Calculated properties

At the r2SCAN+rVV10 level, Sr2ZnSnN [P21/m] shows a volume of 25 Å³/atom.

According to r2SCAN+U, Ba4YPu3O12 [P-1] has a volume of 17 Å³/atom.

According to r2SCAN+rVV10, Ac2ONBr [I-4m2] has a volume of 25 Å³/atom.

At the DFT-r2SCAN level, Pd4GaBi [Pmna] shows a volume of 17 Å³/atom.

According to DFT-r2SCAN, HfAuZn4 [P6/mmm] has a volume of 16 Å³/atom.

According to DFT-r2SCAN, AgSb [P-1] has a volume of 24 Å³/atom.

According to r2SCAN+U, GaCrWO6 [P42nm] has a volume of 10 Å³/atom.

According to DFT-r2SCAN, Y4C2SbS [P-6m2] has a volume of 21 Å³/atom.

According to DFT-r2SCAN, TmMn2Ge2 [I4/mmm] has a volume of 18 Å³/atom.

At the DFT-r2SCAN level, Sr3PdSn3Ge2 [P-62m] shows a volume of 26 Å³/atom.

According to r2SCAN+rVV10, GaAlSe2 [C2/c] has a volume of 26 Å³/atom.

At the DFT-r2SCAN level, Mg6PtIn [R-3m] shows a volume of 19 Å³/atom.

According to DFT-r2SCAN, AcNpO4 [C2/c] has a volume of 16 Å³/atom.

According to DFT-r2SCAN, Sc3Ag2 [P4/mmm] has a volume of 21 Å³/atom.

According to DFT-r2SCAN, Am2AlH7 [C2/c] has a volume of 11 Å³/atom.

At the DFT-r2SCAN level, Fe5NiPt4 [Pmmm] shows a volume of 13 Å³/atom.

According to DFT-r2SCAN, Sc2Pd5Al [Pbam] has a volume of 16 Å³/atom.

According to r2SCAN+rVV10, K2AcBiS4 [P2/m] has a volume of 29 Å³/atom.

At the r2SCAN+rVV10 level, Cs5Am2S4AtCl8 [Immm] shows a volume of 34 Å³/atom.

At the r2SCAN+rVV10 level, Sc4SnBiTe2 [P2/m] shows a volume of 26 Å³/atom.

At the DFT-r2SCAN level, BaLa(BO3)2 [C2/c] shows a volume of 15 Å³/atom.

At the DFT-r2SCAN level, La3ZnAl3Ge2 [P-62m] shows a volume of 23 Å³/atom.

At the DFT-r2SCAN level, V3W3Cr2 [Immm] shows a volume of 14 Å³/atom.

According to DFT-r2SCAN, V5In [Cmmm] has a volume of 15 Å³/atom.

According to r2SCAN+U, Np2PuF11 [Ibam] has a volume of 18 Å³/atom.

According to DFT-r2SCAN, LaZrO2N [Pnma] has a volume of 14 Å³/atom.

According to DFT-r2SCAN, Mg2ZrZn3 [P4/mmm] has a volume of 18 Å³/atom.

According to r2SCAN+U+rVV10, NaCrGe2Cl8 [P-1] has a volume of 24 Å³/atom.

According to r2SCAN+rVV10, Sr2ZnBiAs [Cmc21] has a volume of 31 Å³/atom.

According to DFT-r2SCAN, Sr4InBi [Pmmn] has a volume of 38 Å³/atom.

At the DFT-r2SCAN level, ScTi2Pd8 [C2/m] shows a volume of 15 Å³/atom.

According to r2SCAN+rVV10, EuNb6Cl18 [R-3] has a volume of 25 Å³/atom.